WC gives AgSnBi (space group P-43m) (remark: doubtful: it includes the strain energy of another functional's geometry) a formation energy of 0.05 eV/atom.

SevenNet-0 (machine-learned potential) gives Ag4MgTi (space group Cmmm) a formation energy of -0.04 eV/atom.

AM05 predicts that Ni2SbSn (space group P-6m2) has a formation energy of -0.34 eV/atom.

LDA gives CoRhAg14 (space group Cmmm) (remark: doubtful: it includes the strain energy of another functional's geometry) a formation energy of 0.16 eV/atom.

optB88-vdW predicts that As2Sr3 (space group R-3c) has a formation energy of -1.31 eV/atom. In the lab, As2Sr3 (phase not stated) shows a formation enthalpy of -147.3 kcal/mol (298 K).

PET-OMAD-S (machine-learned potential) predicts that GaIrMgTi (space group F-43m) has a formation energy of -0.53 eV/atom.

LDA predicts that CGe8Pb (space group R3m) (remark: doubtful: it includes the strain energy of another functional's geometry) has a formation energy of 0.40 eV/atom.

HSE06 predicts that BaF10Ga2Sr (space group Imm2) has a formation energy of -3.24 eV/atom.

rev-vdW-DF2 gives Hf3S5Se3Sn (space group P3m1) a formation energy of -1.32 eV/atom.

HSE06 gives MnNb4 (space group C2/m) a formation energy of 0.39 eV/atom.

PBEsol predicts that Au2AlInS4 (space group P2221) has a formation energy of -0.44 eV/atom.

r2SCAN+D3(BJ)-ATM gives ZrTiNbSb (space group I4/mmm) a formation energy of -0.41 eV/atom.